Calculated properties

hexagonal Ta4Mo3PtC6 (P-6m2, no. 187) / r2SCAN meta-GGA / density: 13.02 g/cm³ / energy above competing phases: 94 meV/atom / cohesive energy: 7.52 eV/atom / states at Fermi level: 0.41 per eV per atom
Rh2W3O12 (R-3) / r2SCAN+U / density: 5.42 g/cm³ / energy above competing phases: 85 meV/atom
tetragonal strontium magnesium molybdate / r2SCAN+U / density: 5.29 g/cm³
rhombohedral Hf3PbB5 (R-3m, no. 166) / r2SCAN meta-GGA / density: 11.64 g/cm³ / energy above competing phases: 42 meV/atom / cohesive energy: 6.77 eV/atom / states at Fermi level: 0.22 per eV per atom
trigonal Ti3Tl2B4 (P-3m1, no. 164) / r2SCAN meta-GGA / density: 8.49 g/cm³ / energy above competing phases: 126 meV/atom / cohesive energy: 5.42 eV/atom / states at Fermi level: 0.59 per eV per atom
MgZrN2 (I41/amd) / r2SCAN meta-GGA / density: 5.22 g/cm³ / energy above competing phases: -111 meV/atom / cohesive energy: 5.85 eV/atom
BiFeO4 (Cmmm) / r2SCAN+U / density: 7.53 g/cm³ / energy above competing phases: 42 meV/atom
hexagonal Mo2PtN (P6_3/mmc, no. 194) / r2SCAN meta-GGA / density: 13.10 g/cm³ / energy above competing phases: 150 meV/atom / cohesive energy: 5.73 eV/atom / states at Fermi level: 0.75 per eV per atom
Ta2NbW6Os (P4/mmm) / r2SCAN meta-GGA / density: 17.83 g/cm³ / energy above competing phases: 30 meV/atom / cohesive energy: 7.97 eV/atom / states at Fermi level: 0.37 per eV per atom
hexagonal AuScO2 (P6_3/mmc, no. 194) / r2SCAN meta-GGA / density: 8.24 g/cm³ / energy above competing phases: 15 meV/atom / cohesive energy: 5.69 eV/atom
trigonal NaSnGe4N7 (P31c, no. 159), without spin polarization / r2SCAN meta-GGA / density: 5.54 g/cm³ / cohesive energy: 4.22 eV/atom
Cs11KMg2Ge16 (P21) / r2SCAN meta-GGA / density: 3.56 g/cm³ / energy above competing phases: 16 meV/atom / cohesive energy: 2.76 eV/atom
Zn11Ni9Al2O22(OH)2 (C2/m) / HSE06 hybrid DFT / density: 6.24 g/cm³ / energy above competing phases: 121 meV/atom
orthorhombic Ac3BC2N (Cmcm, no. 63) / r2SCAN meta-GGA / density: 7.96 g/cm³ / cohesive energy: 5.77 eV/atom
orthorhombic Zn3Sn2O7 (Cmc2_1, no. 36) / r2SCAN meta-GGA / density: 6.82 g/cm³ / energy above competing phases: 55 meV/atom / cohesive energy: 4.27 eV/atom
tetragonal Zn2PtO4 (P4_122, no. 91) / r2SCAN meta-GGA / density: 8.31 g/cm³ / energy above competing phases: -30 meV/atom / cohesive energy: 4.09 eV/atom
monoclinic Sc3Hf2TiC4 (C2/m, no. 12) / r2SCAN meta-GGA / density: 6.58 g/cm³ / energy above competing phases: 14 meV/atom / cohesive energy: 6.80 eV/atom / states at Fermi level: 0.43 per eV per atom
monoclinic Rb2NaRuBr6 (P2_1/c, no. 14) / r2SCAN+rVV10 / density: 4.28 g/cm³ / energy above competing phases: 34 meV/atom / cohesive energy: 3.15 eV/atom
CsV4C4 (Cmmm) / r2SCAN meta-GGA / density: 4.70 g/cm³ / energy above competing phases: 277 meV/atom / cohesive energy: 5.80 eV/atom / states at Fermi level: 0.48 per eV per atom
Co19Si8B4 (C2) / r2SCAN meta-GGA / density: 7.51 g/cm³ / energy above competing phases: -7 meV/atom / cohesive energy: 5.23 eV/atom / states at Fermi level: 0.29 per eV per atom
tetragonal aluminum tantalate (I4_1md, no. 109) / r2SCAN meta-GGA / density: 7.30 g/cm³ / cohesive energy: 6.99 eV/atom; vs observed: AlTaO4 (alumotantite, Pbcn): density = 7.47 g/cm³
Li8TlPb2BiO12 (P2) / r2SCAN meta-GGA / density: 6.95 g/cm³ / cohesive energy: 3.92 eV/atom
rhombohedral Li3LaAs2 (R-3m, no. 166) / r2SCAN meta-GGA / density: 4.32 g/cm³ / energy above competing phases: 166 meV/atom / cohesive energy: 3.41 eV/atom
tetragonal ordered Sr0.5Ca0.5Al2Te4 (P422, no. 89) / r2SCAN+rVV10 / density: 4.62 g/cm³ / energy above competing phases: 21 meV/atom / cohesive energy: 3.72 eV/atom
monoclinic Y2PdGe6 (C2/m, no. 12) / r2SCAN meta-GGA / density: 6.69 g/cm³ / energy above competing phases: -23 meV/atom / cohesive energy: 4.57 eV/atom / states at Fermi level: 0.21 per eV per atom
Sc2TeS (R-3m) / r2SCAN meta-GGA / density: 4.87 g/cm³ / cohesive energy: 5.03 eV/atom / states at Fermi level: 0.389 per eV per atom
trigonal MgZn3BeSe5 (P3m1, no. 156) / r2SCAN meta-GGA / density: 4.77 g/cm³ / energy above competing phases: 76 meV/atom / cohesive energy: 3.17 eV/atom
cubic Y3Al3Ti2O12 (Ia-3d, no. 230) / r2SCAN meta-GGA / density: 4.59 g/cm³ / energy above competing phases: 22 meV/atom / cohesive energy: 6.84 eV/atom
rhombohedral Pb2Ti3O8 (R-3m, no. 166) / r2SCAN meta-GGA / density: 6.04 g/cm³ / energy above competing phases: 69 meV/atom / cohesive energy: 5.92 eV/atom
Pb2Sc7N6 (P-6m2) / r2SCAN+rVV10 / density: 6.37 g/cm³ / energy above competing phases: 26 meV/atom / cohesive energy: 6.15 eV/atom / states at Fermi level: 0.25 per eV per atom
orthorhombic boron monoselenide (Cmc2_1, no. 36) / r2SCAN+rVV10 / density: 4.49 g/cm³ / energy above competing phases: -54 meV/atom / cohesive energy: 4.74 eV/atom
monoclinic K3Yb(OH)6 (C2/c, no. 15) / r2SCAN meta-GGA / density: 3.30 g/cm³ / energy above competing phases: 13 meV/atom / cohesive energy: 3.89 eV/atom